ReSTe [F-43m], (001) surface, 10.0 Å film by SevenNet-0 (machine-learned potential) → surface energy γ 0.25 J/m²
Ca2InN (calcium indium nitride) [Cmcm, orthorhombic], (001) face, film thickness 7.5 Å by r2SCAN → work function 3.18 eV
NbW2MoSe8 [P-6m2], Bi substituting for W, 12.5% Bi by r2SCAN+D3(BJ) → lattice constant a 3.391 Å, length of lattice vector c 25.78 Å, doped-site bond distance d_avg, averaged over the 6 nearest neighbours 2.743 Å, volume change per atom 2.547 %
intermetallic Li2LuIn [Fm-3m, cubic], neutral Lu vacancy, relative to the pure elements, supercell of 32 atoms by PBE → E_form 0.29 eV